We ran ωB97X-D3(BJ) on gaseous GaH3(NCMe)⁺ (doublet, cation of: (acetonitrile)trihydridogallium) and found that its length of the shortest bond between central Ga and ligand H is 1.525 angstrom, its maximum Ga–H distance (central atom to ligand) is 1.652 angstrom, its Ga–N separation is 1.990 angstrom, its θ<sub>min</sub>(H–Ga–H) is 60 degrees, its maximum H-Ga-H angle is 134 degrees and its smallest H–Ga–N bond angle is 103 degrees.
When gaseous GaH3(OH2)⁻ (doublet, in loosely held pieces, anion of: aquatrihydridogallium) is calculated with ωB97X-D3(BJ), the shortest Ga–H distance is 1.611 angstrom and the Ga–O separation is 3.519 angstrom.
We ran ωB97X-D3(BJ) on gaseous GaH3(SMe2)⁻ (doublet, in loosely held pieces, anion of: (dimethyl sulfide)trihydridogallium) (remark: the ion is at best metastable) and found that its shortest Ga–H distance is 1.613 angstrom and its Ga–S separation is 4.920 angstrom.
We ran ωB97X-D3(BJ) on gaseous GaH3(NH3)⁺ (doublet, in loosely held pieces, cation of: amminetrihydridogallium) and found that its shortest Ga–H distance is 1.579 angstrom and its Ga–N separation is 4.195 angstrom.
We ran ωB97X-D3(BJ) on gaseous GaH3(NH3)⁻ (doublet, in loosely held pieces, anion of: amminetrihydridogallium) (remark: the ion is at best metastable) and found that its shortest Ga–H distance is 1.619 angstrom and its Ga–N separation is 3.686 angstrom.